SiSe2 in P-3m1 by GLLB-SC -> calculated band gap 1.10 eV [lab value: SiSe2 (phase not stated): band gap 2.4 eV]
Ti3Au in Pm-3m, in the unit cell of Ti3Cu by PBEsol -> density of states within about 0.2 eV of the Fermi level 1.434 states/eV per atom, mean Fermi velocity 2.117 10⁵ m/s
La2Zr2O7 pyrochlore, -1% (001) biaxial strain by HSE06 -> calculated smallest direct gap 5.617 eV, energy relative to the unstrained cell 2.817 meV/atom, mean in-plane stress, positive in tension -3.204 GPa
MnFePtNi5 in Amm2, +3% uniaxial strain along [100] by r2SCAN -> density of states within about 0.2 eV of the Fermi level 0.459 states/eV per atom, spin polarisation near the Fermi level -38.00 %, largest spin moment on one atom 3.698 μB